First-principles data

r2SCAN+rVV10 gives the reaction 1/2 F2(g) → F(surface) on initially clean Nb(110) after adsorption of 1.1 F atoms per nm² (simulation cell with a 0.92 nm² cross-section parallel to the surface) (remark: this method missed its lab check) a mean differential reaction energy over the range from zero to this coverage of -5.07 eV.
rev-vdW-DF2//r2SCAN+rVV10 gives the reaction 1/2 H2(g) → H(surface) on initially clean Ir(111) after adsorption of 11.8 H atoms per nm² (simulation cell with a 0.76 nm² cross-section parallel to the surface) (remark: r2SCAN+rVV10 missed its lab check) a mean differential reaction energy over the range from zero to this coverage of -0.46 eV and an interval-averaged reaction energy (coverage from 7.9/nm² to the current coverage) of -0.48 eV.
(RPA+rSE)@PBEsol//r2SCAN+rVV10 gives the reaction H2O(g) → O(surface) + H2(g) on H-terminated Ge(100)-(2×1) (one H on each dimer atom) after adsorption of 12.5 O per nm² (simulation cell with a 1.28 nm² cross-section parallel to the surface) (remark: r2SCAN+rVV10 missed its lab check on metals; a rebuilt layer, which a real surface needn't reach) a mean differential reaction energy over the range from zero to this coverage of -0.48 eV.
RPBE//r2SCAN+rVV10 gives the reaction 1/2 O2(g) → O(surface) on restructured C54 TiSi2(001) with 5.1 O nm⁻² adsorbed on the initially bare surface (simulation cell with a 1.57 nm² cross-section parallel to the surface) (remark: not checked against measurements; a rebuilt layer, which a real surface needn't reach) a mean differential reaction energy over the range from zero to this coverage of -3.55 eV and an interval-averaged reaction energy (coverage from 3.8/nm² to the current coverage) of -3.59 eV.
rev-vdW-DF2//r2SCAN+rVV10 gives the reaction HCl(g) → Cl(surface) + 1/2 H2(g) on Si(111)(2×2) + 11.7 Cl/nm², adsorbed on the bare adatom–rest-atom surface (simulation cell with a 1.53 nm² cross-section parallel to the surface) (remark: r2SCAN+rVV10 missed its lab check on metals; a rebuilt layer, which a real surface needn't reach) a mean differential reaction energy over the range from zero to this coverage of -1.33 eV.
RPBE//r2SCAN+rVV10 predicts that the reaction O(surface) + 2 HCl(g) → 2 Cl(surface) + H2O(g) on chlorine-modified α-quartz SiO2(0001), obtained from the bare siloxane-terminated surface by replacing 1.4 O/nm² with 2 Cl apiece (simulation cell with a 1.44 nm² cross-section parallel to the surface) (remark: not checked against measurements; a rebuilt layer, which a real surface needn't reach) has a mean differential reaction energy over the range from zero to this coverage of -0.18 eV and an interval-averaged reaction energy (coverage from 0.7/nm² to the current coverage) of 0.28 eV.
rev-vdW-DF2//r2SCAN+rVV10 gives the reaction HCl(g) → HCl(surface, split or whole) on H-terminated diamond(100)-(2×1), one H per dimer atom, after adsorption of 4.0 HCl per nm² (simulation cell with a 1.01 nm² cross-section parallel to the surface) (remark: r2SCAN+rVV10 missed its lab check on metals; a rebuilt layer, which a real surface needn't reach) a mean differential reaction energy over the range from zero to this coverage of 0.06 eV and an interval-averaged reaction energy (coverage from 3.0/nm² to the current coverage) of -0.26 eV.
r2SCAN+rVV10 gives the reaction O(surface) + 2 HCl(g) → 2 Cl(surface) + H2O(g) on Cl-substituted m-WO3(001), initially bare, with 0.9 O per nm² removed and 2 Cl added for each (simulation cell with a 1.08 nm² cross-section parallel to the surface) (remark: not checked against measurements) a mean differential reaction energy over the range from zero to this coverage of -0.43 eV.
rev-vdW-DF2//r2SCAN+rVV10 gives the reaction O(surface) + F2(g) → 2 F(surface) + 1/2 O2(g) on initially clean anatase TiO2(001) after substitution of 5.5 O atoms per nm², each by 2 F (simulation cell with a 1.28 nm² cross-section parallel to the surface) (remark: not checked against measurements; the starting surface has a lower form) a mean differential reaction energy over the range from zero to this coverage of -4.79 eV.
HSE06//r2SCAN+rVV10 predicts that the reaction HBr(g) → Br(surface) + 1/2 H2(g) on initially unpassivated 4H-SiC(11-20) with 3.7 nm⁻² adsorbed Br (simulation cell with a 1.07 nm² cross-section parallel to the surface) (remark: r2SCAN+rVV10 missed its lab check on metals) has a mean differential reaction energy over the range from zero to this coverage of -1.10 eV.
rev-vdW-DF2//r2SCAN+rVV10 gives the reaction S(g) → S(surface) on initially clean NiSi(010) (Pnma setting, b the shortest axis) after adsorption of 10.6 S/nm² (simulation cell with a 1.13 nm² cross-section parallel to the surface) (remark: not checked against measurements; a rebuilt layer, which a real surface needn't reach; the starting surface has a lower form) a mean differential reaction energy over the range from zero to this coverage of -4.40 eV.